Calculated properties

Formula & Method & Remark & Decadic logarithm of the forward rate coefficient in s⁻¹ at 200 °C & Decadic logarithm of the forward rate coefficient in s⁻¹ at 300 °C & Decadic logarithm of the forward rate coefficient in s⁻¹ at 400 °C \\
\hline
ligand-dissociation step Ru(cyclo[C(CHCH₃)CHCHCHCH])* ⟶ Ru* + cyclo[C(CHCH₃)CHCHCHCH]* at the Ru(0001) surface & harmonic transition-state theory on rev-vdW-DF2 & this method missed its lab check on barriers; an adsorbate's ring lies on the surface, and has nearly left its metal; the barrier may be too low, as DFT didn't follow the whole path & 7.8 & 8.8 & 9.4 \\